Computed values

Crystal	Space group	Case	Theory	Remark	Result
Y3PdIn5	No. 157	neutral Y antisite on the In site (Y_In) (9-fold site), 27-atom supercell, referenced to the pure elements	HSE06	doubtful: it includes the strain energy of another functional's geometry	E_form 2.9 eV
Mg12AuIn3	No. 123	Tl replacing In (Tl_In) (site 1 of 2), 1 out of 6	PBEsol	-	substitution energy 0.1 eV
Ti3Si5C8	No. 6	N replacing C (N_C) (site 3 of 8), 1 out of 16	PBEsol	-	total spin moment per cell 0.981 Bohr magnetons; maximum local spin moment 0.103 Bohr magnetons
La3Au2Cu4	No. 12	neutral Au vacancy (V_Au), 27-atom simulation cell	r2SCAN	-	mean radial displacement of the defect's first coordination shell (positive outward) -0.042 Å; maximum change in position of a host atom 0.067 Å
BaPbHf2O6	No. 44	F replacing O (F_O) (site 1 of 3), 1 out of 18	PBEsol	-	a-axis length 5.858 Å; b 8.328 Å; unit-cell parameter c 5.857 Å; avg. dopant–NN distance (2 neighbors) 2.183 Å; atomic volume change ΔΩ/Ω_0 0.071 %
Ag6InSn	P-6m2	neutral Sn interstitial, 24-atom cell	r2SCAN+D3(BJ)-ATM+SOC	doubtful	electronic DOS in a window of about ±0.4 eV centered on the Fermi energy 0.254 states/eV per atom
Sc7MoN8	No. 69	closely spaced dopants	r2SCAN	-	electronic DOS in a window of about ±0.4 eV centered on the Fermi energy 0.115 states/eV per atom
MgHf3N(110) surface	No. 63	9.4 Å thick film	HSE06	-	electronic DOS in a window of about ±0.2 eV centered on the Fermi energy 0.501 states/eV per atom